DFT results

vdW-DF2 predicts that CdZn5Se6 in R3m has a volume of 27 Å³/atom.
DD-r²SCANH predicts that Ga2AlPAs2 in I-4m2 (ε_biax = +1.6% in the (001) plane) has a calculated band gap of 1.9 eV.
GGA-PBEsol predicts that chromium monocarbide in Fm-3m (biaxially strained by +1.6% in the (110) plane, cell otherwise fixed) has a magnetic moment of 0.5 μB/atom.
HSE predicts that WCuAl2 in I4/mmm has a formation energy of 0.0 eV/atom.
GGA-PBEsol predicts that ordered Hg0.25Cd0.75Te in Amm2 (in the HgZn3Te4 lattice) has a calculated band gap of 0.5 eV. Experiment gives Hg0.25Cd0.75Te (alloy, F-43m) an optical gap of 1.03 eV (film, electrodeposited, annealed at 300 C, optical absorption).
r²SCAN gives Ti2Ag2Cu2InAl in P-4m2 a formation energy of -0.1 eV/atom.
r²SCAN predicts that Hf2PdN in R-3m (remark: doubtful) has a resistivity times mean free path, ρλ (along c) of 25.17 10⁻¹⁶ Ω m².
HSEsol predicts that AuPdCuSn in I-4m2 has a density of states within about 0.2 eV of the Fermi level of 0.267 states/eV per atom and a mean Fermi velocity of 12.76 10⁵ m/s.
SOGGA gives Sr2CaGaN3 in P4/mmm (sheared by +5.4% between the [110] and [001] axes) an energy relative to the unstrained cell of 5.337 meV/atom and a shear stress of 1.781 GPa.
optB86b-vdW predicts that Ta3CN2 in Amm2 has a calculated band gap of 0.0 eV.
HSE12s predicts that Ga2AlNSb2 in P3m1 has a calculated band gap of 0.0 eV.
HSE06+D3(BJ) gives La2ScSbTe6 in Cm a calculated band gap of 1.1 eV.
r²SCAN predicts that Co7Al in Fm-3m (under uniaxial strain of +1.5% in the [001] direction, other dimensions fixed) (remark: without LO-TO splitting) has a highest zone-center phonon of 370 cm-1.
HSE06+BSE gives K2RbBiF6 in R3 (biaxially strained by +3% in the (11-20) plane, cell otherwise fixed) a binding energy of the lowest direct exciton of 2.123 eV, an energy of the lowest bright exciton of 4.127 eV and a refractive index at 589 nm with excitons of 1.599.
HSE gives SnSi5 in Imm2 (remark: doubtful) an electron effective mass of 0.25 m_e.
GGA-PBEsol predicts that Ag2MnSnS4 in I-42m has a volume of 19 Å³/atom.
SCAN gives SrAgZnSi2 in I-4m2 a density of states within about 0.2 eV of the Fermi level of 0.221 states/eV per atom.
GGA-PBEsol predicts that titanium orthosilicate in I-4m2 (remark: doubtful) has a hole mass (harmonic mean over directions) of 3.913 m_e.
GGA-PBEsol predicts that Cd2Sn2As2BiSb in C2 (-1.2% uniaxial strain along [100]) (remark: without LO-TO splitting) has a highest zone-center phonon of 201 cm-1.
GGA-PBEsol gives AuBiOTe in Cmme a volume of 21 Å³/atom.
GGA-PBEsol predicts that WCu4Al3 in P4/mmm has a bulk modulus of 159 GPa.
r²SCAN gives InAlPAs in Pmm2 (-3.6% biaxial strain in the (010) plane) a longest distance from In to its first shell of neighbours of 2.563 Å and a strain normal to the (010) plane of 2.653 %.
PBEsol+SOC predicts that CaCuF6 in R-3 (remark: doubtful: the average over energy may be far from the value at the Fermi level itself, and can even change the other way) has a density of states within about 0.2 eV of the Fermi level of 0.651 states/eV per atom.
GGA-PBEsol predicts that CaZnAgSi2 in I-4m2 has a density of states within about 0.2 eV of the Fermi level of 0.202 states/eV per atom, a shear modulus (Hill average) of 50.10 GPa, a Young's modulus (Hill average) of 125.5 GPa, an elastic constant C11 of 148.3 GPa, an elastic constant C12 of 37.70 GPa and an elastic constant C13 of 55.19 GPa.